First-principles data

nickel silicide Ni2Si (space group #62), nickel atoms randomly occupying silicon lattice sites, defect concentration 19% on the Si sublattice, 6.2 per 100 sites overall, FM starting configuration, frozen lattice, orientationally averaged by LDA + Kubo-Greenwood on PBEsol geometries => residual electrical resistivity of the up-spin subband alone (initial moments taken as spin up) 160 μΩ·cm, spin-down residual resistivity (spin antiparallel to the initial moments) 160 μΩ·cm
cobalt silicide CoSi2 (space group #225), antisite mixing between the sublattices, S = 0.50 on a scale from 0 (random) to 1 (ordered), ferromagnetic start, no lattice vibrations, directional average by LDA + Kubo-Greenwood on PBEsol geometries (remark: not checked against measurements; the lattice partly rebuilt itself on relaxing; a cell changed shape, which a film might not allow; not fully relaxed) => residual electrical resistivity of the up-spin subband alone (initial moments taken as spin up) 370 μΩ·cm, spin-down residual resistivity (spin antiparallel to the initial moments) 380 μΩ·cm
a-Ni5Al3, melt-quenched, moments started parallel, atoms fixed, no phonons by PBEsol + Kubo-Greenwood (remark: this method missed its lab check on glasses; a learned potential made the glass) => spin-up residual resistivity, up being parallel to the initial moments 170 μΩ·cm, residual resistivity of the spin channel antiparallel to the starting moments 170 μΩ·cm